Computed values

Calculations on Al2O3 (R3m) (+2.4% [0001] uniaxial strain, lateral dimensions fixed) with rigid-ion Morse (force field) yield a strain energy of 5.335 meV atom⁻¹ and a stress along the uniaxial loading direction (positive for tension) of 7.761 GPa.